Co<sub>2</sub>HfSi<sub>2</sub> (I4/mmm, no. 139), at 6 GPa | PBEsol (remark: without LO-TO splitting) | highest phonon wavenumber at q = 0 (without LO–TO splitting): 563 cm⁻¹
Ba2LuAsO6 (Fm-3m) | r2SCAN (remark: without LO-TO splitting) | highest phonon wavenumber at q = 0 (without LO–TO splitting): 733 cm⁻¹
W2Cu (Fmmm) | r2SCAN (remark: without LO-TO splitting) | highest phonon wavenumber at q = 0 (without LO–TO splitting): 224 cm⁻¹
In<sub>3</sub>AlSbP<sub>3</sub> (Pmm2, no. 25) | r2SCAN (remark: without LO-TO splitting) | highest phonon wavenumber at q = 0 (without LO–TO splitting): 391 cm⁻¹
Mg<sub>2</sub>Zn<sub>2</sub>SeTe<sub>3</sub> (P-4m2, no. 115) | MACE-MPA-0 (machine-learned potential) (remark: without LO-TO splitting) | highest phonon wavenumber at q = 0 (without LO–TO splitting): 275 cm⁻¹
Ta<sub>2</sub>CTe<sub>2</sub> (R-3m, no. 166), on the lattice of Ta2CSe2 | r²SCAN+D3(BJ) (remark: without LO-TO splitting) | highest phonon wavenumber at q = 0 (without LO–TO splitting): 620 cm⁻¹
Be<sub>2</sub>CdZn<sub>2</sub>S<sub>5</sub> (R3m, no. 160) | MACE-MPA-0 (machine-learned potential) (remark: without LO-TO splitting) | highest phonon wavenumber at q = 0 (without LO–TO splitting): 578 cm⁻¹
W2IrCo (I4/mmm) | vdW-DF-cx (remark: without LO-TO splitting) | highest phonon wavenumber at q = 0 (without LO–TO splitting): 233 cm⁻¹
RbGaAsH (P3m1, no. 156) | PET-OMat-S (machine-learned potential) (remark: without LO-TO splitting) | highest phonon wavenumber at q = 0 (without LO–TO splitting): 1512 cm⁻¹
Na3F2Cl (P-3m1) | WC (remark: without LO-TO splitting) | highest phonon wavenumber at q = 0 (without LO–TO splitting): 309 cm⁻¹
MgLa2SiO6 (I4/m), -1.2% biaxial strain in the (001) plane | PBEsol (remark: without LO-TO splitting) | highest phonon wavenumber at q = 0 (without LO–TO splitting): 774 cm⁻¹
GaAlP<sub>2</sub> (R3m, no. 160) | r2SCAN (remark: without LO-TO splitting) | highest phonon wavenumber at q = 0 (without LO–TO splitting): 443 cm⁻¹
TaPt<sub>2</sub>Ni (I4/mmm, no. 139) | EAM (force field) (remark: doubtful: it relaxed to a cell whose proportions differ from the given one's by over 8%; without LO-TO splitting) | highest phonon wavenumber at q = 0 (without LO–TO splitting): 213 cm⁻¹
Hg2SeTe (P3m1), +1.5% uniaxial strain along [1-100] | PET-OMAD-S (machine-learned potential) (remark: without LO-TO splitting) | highest phonon wavenumber at q = 0 (without LO–TO splitting): 168 cm⁻¹
Pb<sub>2</sub>SBr<sub>2</sub> (R-3m, no. 166) | rVV10 (remark: without LO-TO splitting) | highest phonon wavenumber at q = 0 (without LO–TO splitting): 206 cm⁻¹
MgHg<sub>2</sub>Zn<sub>5</sub>Se<sub>8</sub> (P3m1, no. 156) | PBEsol (remark: without LO-TO splitting) | highest phonon wavenumber at q = 0 (without LO–TO splitting): 319 cm⁻¹
Ag<sub>3</sub>ZrF<sub>7</sub> (Cm, no. 8) | PBEsol (remark: without LO-TO splitting) | highest phonon wavenumber at q = 0 (without LO–TO splitting): 539 cm⁻¹
HfZr<sub>3</sub>Pd<sub>8</sub> (Immm, no. 71) | r2SCAN (remark: without LO-TO splitting) | highest phonon wavenumber at q = 0 (without LO–TO splitting): 194 cm⁻¹
NaHS (P2<sub>1</sub>/m, no. 11) | r2SCAN (remark: without LO-TO splitting) | highest phonon wavenumber at q = 0 (without LO–TO splitting): 2636 cm⁻¹
TaMo<sub>4</sub> (I4/m, no. 87), +2.4% biaxial strain in the (001) plane | PBEsol (remark: without LO-TO splitting) | highest phonon wavenumber at q = 0 (without LO–TO splitting): 242 cm⁻¹
Hg<sub>2</sub>Br<sub>3</sub>I (Cm, no. 8), at 2 GPa | HSE06+D3 (remark: without LO-TO splitting) | highest phonon wavenumber at q = 0 (without LO–TO splitting): 235 cm⁻¹
CsRbK2ZnSb2 (R3m) | HSE06 (remark: without LO-TO splitting) | highest phonon wavenumber at q = 0 (without LO–TO splitting): 278 cm⁻¹
Cu<sub>2</sub>InGaTe<sub>4</sub> (I-42m, no. 121), +1% biaxial strain in the (001) plane | N12 (remark: without LO-TO splitting) | highest phonon wavenumber at q = 0 (without LO–TO splitting): 208 cm⁻¹
Ti4WCo3 (P4/mmm) | SevenNet-l3i5 (machine-learned potential) (remark: without LO-TO splitting) | highest phonon wavenumber at q = 0 (without LO–TO splitting): 249 cm⁻¹
K<sub>4</sub>CuP<sub>2</sub>S<sub>8</sub> (P-1, no. 2) | MACE-MPA-0+D3(BJ) (machine-learned potential) (remark: without LO-TO splitting) | highest phonon wavenumber at q = 0 (without LO–TO splitting): 553 cm⁻¹
Rb<sub>2</sub>InAlS<sub>4</sub> (P2/m, no. 10) | PBEsol (remark: without LO-TO splitting) | highest phonon wavenumber at q = 0 (without LO–TO splitting): 343 cm⁻¹
ScInN<sub>2</sub> (Pmm2, no. 25) | PET-OMat-S (machine-learned potential) (remark: without LO-TO splitting) | highest phonon wavenumber at q = 0 (without LO–TO splitting): 588 cm⁻¹
Rb<sub>4</sub>HClBr<sub>2</sub> (P2/m, no. 10), -3% uniaxial strain along [001] | PBEsol (remark: without LO-TO splitting) | highest phonon wavenumber at q = 0 (without LO–TO splitting): 457 cm⁻¹
Cd<sub>3</sub>ZnTe<sub>3</sub>S (Pmm2, no. 25), +2% uniaxial strain along [001] | r2SCAN (remark: without LO-TO splitting) | highest phonon wavenumber at q = 0 (without LO–TO splitting): 252 cm⁻¹
Hf<sub>2</sub>Si (I4/mcm, no. 140) | PET-MAD-S 1.6 (machine-learned potential) (remark: without LO-TO splitting) | highest phonon wavenumber at q = 0 (without LO–TO splitting): 322 cm⁻¹
beta-MoB (Cmcm, no. 63), +0.8% biaxial strain in the (001) plane | HSE06 (remark: without LO-TO splitting) | highest phonon wavenumber at q = 0 (without LO–TO splitting): 704 cm⁻¹
SrPt<sub>3</sub>Si<sub>2</sub> (P6/mmm, no. 191), on the lattice of SrPt3Ga2 | HSE06 (remark: without LO-TO splitting) | highest phonon wavenumber at q = 0 (without LO–TO splitting): 292 cm⁻¹